Calculated properties

## CaAgPb2 (P4/nmm)
DFT (LDA) results
electronic DOS in a window of about ±0.4 eV centered on the Fermi energy: 0.485 states/eV per atom

## Pb5CdS6 (P-3m1), (10-10) surface, 10.7 Å film
DFT-HSE06 results
surface energy γ: 0.4 J/m²

## triclinic Lu5Sc3C6 (#1)
DFT (LDA) results
remark: doubtful: it includes the strain energy of another functional's geometry
enthalpy of formation: -0.4 eV/atom

## cubic KLaTa2O6 (#225), F at the O position (F_O), doped with 16.7% fluorine
DFT-r2SCAN results
electronic DOS in a window of about ±0.4 eV centered on the Fermi energy: 0.331 states/eV per atom

## PbSi2 (P3m1), neutral Si vacancy (site 1 of 8), 36-atom cell
DFT (LDA) results
electronic DOS in a window of about ±0.4 eV centered on the Fermi energy: 0.227 states/eV per atom

## monoclinic SrGaTaO5 (#15), (010) slab, 9.2 Å thick layer
N12-SX results
theoretical band gap Eg: 2.9 eV

## monoclinic Fe2CoPt3 (#10), (110) slab, 9.2 Å thick layer
HISS results
electronic DOS in a window of about ±0.2 eV centered on the Fermi energy: 0.198 states/eV per atom
near-EF spin polarization: 2.70 %
largest on-site spin moment: 3.544 μB

## cubic platinum digermanide (#225)
DFT-HSE06 results
theoretical band gap Eg: 0.0 eV
expt.: PtGe2 (Pnnm): band gap = 0 eV (metallic, no gap)

## monoclinic hafnium triselenide (#11), Nb at the Se position (Nb_Se) (site 1 of 3), 1 in every 24 substituted
rVV10 results
remark: doubtful
substitutional energy: -0.2 eV

## TiAgIn (P63/mmc)
PET-OMAD-S (machine-learned potential) results
stiffness matrix element C44: 38.02 GPa
Poisson's ratio (Voigt–Reuss–Hill average): 0.316
longitudinal sound velocity vl (polycrystalline): 4.521 km/s
S-wave velocity of the polycrystalline material: 2.347 km/s
Debye characteristic temperature from elastic data: 298.0 K

## InAl4PAs4 (Imm2), Mg substituting for Al (site 2 of 4), 1 in 20
r2SCAN+D3(BJ)-ATM results
substitutional energy: 0.9 eV

## Ti5In11 (P4mm), Ge substituting for In (site 6 of 7), 1 in 22
OFR2 results
remark: doubtful: it includes the strain energy of another functional's geometry
substitutional energy: 0.0 eV

## Y4Al4O11 (Pm), Ca substituting for Y (site 1 of 4), 1 in 8
DFT-HSE06 results
theoretical highest occupied to lowest unoccupied eigenvalue gap: 0.000 eV
largest on-site spin moment: 0.057 μB

## Au2Al (Cmc21), (010) surface, 8.8 Å film
DFT-PBEsol results
electronic DOS in a window of about ±0.2 eV centered on the Fermi energy: 0.367 states/eV per atom

## rhombohedral Sb2Se2Te (#166), vanadium at the Sb position, 1 in every 14 substituted
BEEF-vdW results
remark: doubtful
substitutional energy: -0.5 eV

## Y4SiPTe2 (P2/m)
DFT-r2SCAN results
enthalpy of formation: -1.6 eV/atom

## monoclinic Ta2CrS6 (#12), 2D slab, 1 ML
r2SCAN+D3(BJ) results
cleavage energy Ecl: 0.4 J/m²

## hexagonal Hf2TlC (#194)
r2SCAN+SOC results
remark: doubtful
electronic DOS in a window of about ±0.4 eV centered on the Fermi energy: 0.255 states/eV per atom

## Zr3Mn2Au (P4/mmm), neutral Zr vacancy (14-fold site), 24-atom cell, from the pure elements
PET-OMat-S (machine-learned potential) results
formation energy E_f: 4.1 eV

## monoclinic SrCa3Pd4Cu2Ge6 (#8)
DFT-HSE06 results
volume per atom: 20 Å³/atom

## monoclinic Mg2YSi2 (#10)
mBEEF results
electronic DOS in a window of about ±0.4 eV centered on the Fermi energy: 0.299 states/eV per atom

## TaIr, (101)-oriented film, slab thickness ca. 11 Å, Miller indices {210} in the underlying cubic lattice, Pd substitution at the outermost Ir positions
DFT-r2SCAN results
work function φ: 4.5 eV

## tetragonal Y2RuNi (#123), (110) slab, 4.7 Å thick layer
DFT-r2SCAN results
remark: doubtful: it includes the strain energy of another functional's geometry
surface energy γ: 1.4 J/m²

## monoclinic Nb2CoSi2 (#12), (001) slab, 15.9 Å thick layer
r2SCAN+rVV10 results
surface energy γ: 2.7 J/m²